Simulation summary

orthorhombic CdMg3S3Se in Pmm2, #25 by DFT-r2SCAN => formation energy from the elements -1.40 eV/atom
tetragonal CaRuZn2 in P4/mmm, #123 by WC => formation energy from the elements -0.06 eV/atom
monoclinic Sc6P3TeSe2 in C2/m, #12 by DFT-PBEsol => formation energy from the elements -1.61 eV/atom
β-SrCN2 by DFT-PBEsol => formation energy from the elements -0.91 eV/atom [experiment: SrCN2 (phase not stated): formation enthalpy = -72.5 kcal/mol (298 K)]
Sc3InY2N6 in Pmmm by DFT-PBEsol => formation energy from the elements -1.58 eV/atom
BaCu2BP in I4mm by r2SCAN+D3(BJ)-ATM => formation energy from the elements -0.19 eV/atom
trigonal Ru3Zr2Si in P-3m1, #164 by SCAN+rVV10 => formation energy from the elements -0.79 eV/atom
monoclinic Bi3SbSSeTe4 in Cm, #8 by rVV10 => formation energy from the elements -0.24 eV/atom
rhombohedral MnFeO3 in R3, #146 by rVV10 (remark: doubtful: it includes the strain energy of another functional's geometry) => formation energy from the elements -1.62 eV/atom
monoclinic Cs2KIn2I5 in C2/m, #12 by DFT-r2SCAN => formation energy from the elements -1.36 eV/atom
tetragonal Hg4SSeTe2 in I-42m, #121 by SCAN (remark: doubtful: it includes the strain energy of another functional's geometry) => formation energy from the elements -0.15 eV/atom
tetragonal Ga4AsPSb2 in I-4, #82 by DFT-r2SCAN => formation energy from the elements -0.34 eV/atom
FrInTe2 in P63/mmc by r2SCAN+SOC => formation energy from the elements -0.73 eV/atom
tetragonal MgCdHgSe3 in P-4m2, #115 by DFT-PBEsol => formation energy from the elements -0.66 eV/atom
monoclinic AuGaSe2O8 in C2/m, #12 by DFT-HSE06 => formation energy from the elements -0.72 eV/atom
trigonal Cu2Sn3 in P-3m1, #164 by DFT-r2SCAN => formation energy from the elements 0.17 eV/atom